Calculated properties

- CaNi3AlB (space group #191): r2SCAN permittivity at 633 nm (ε1) -5.9, permittivity at 633 nm (ε2) 17